Crystal & Space group & Case & Theory & Remark & Result \\
\hline
SrZr4(AsO4)6 & No. 148 & neodymium-on-strontium substitution (Nd(Sr)), growth conditions most conducive to defect formation & r2SCAN with HSE06 band edges & - & formation energy with the Fermi level at midgap 1.14 eV \\
La2RhAu & Amm2 & (001) surface, ending in La over Rh and, on the other side, ending in La over Au & r2SCAN & - & averaged surface energy E_surf 0.87 J m-2; average isotropic surface stress (positive = tensile) 1.9 N/m \\
LaInTeO6 & No. 163 & (10-12)-oriented surface, O termination above 2 O & r2SCAN & - & energy of filled surface states above the top of the valence band 0.50 eV; offset of the empty surface band minimum below the bulk CBM 0.52 eV; mean in-plane tensile surface stress 1.0 N/m \\
bixbyite Sc2O3 & - & germanium–vacancy pair moving on the scandium sublattice, q = -2 & HSE06 & - & 3D migration energy barrier E_m 2.39 eV; energy at the top of the highest solute-atom jump 2.26 eV \\
Zr5Mo & C2/m & (001) surface, ending in half a plane of Zr over Zr and Zr & r2SCAN & - & surface energy γ 1.6 J m-2 \\
Nb2PS10 & P21212 & Nb vacancy, site 4c at 0.21 0.75 0.43 & r2SCAN+rVV10 with HSE06 band edges & further charges may be stable & spectral width of the emission at room temperature (e⁻ capture, initial q = 0) 0.43 eV \\
Nd(IO3)3 & P21/c & N on O's site, site 4e at 0.36 0.09 0.95 & HSE06 & further charges may be stable; 4f levels left out & transition level (+3/+1) above E_v 1.74 eV; transition level (+3/+1) below E_c 3.16 eV; donor level (+1/0) above E_v 1.90 eV; donor level (+1/0) below E_c 3.01 eV; acceptor level (0/-1) above E_v 2.03 eV; acceptor level (0/-1) below E_c 2.88 eV \\
(H3O)LiSO4 & Pna21 & H vacancy, site 4a at 0.01 0.18 0.48 & HSE06 & further charges may be stable & acceptor level (0/-1) above E_v 0.70 eV; acceptor level (0/-1) below E_c 6.99 eV \\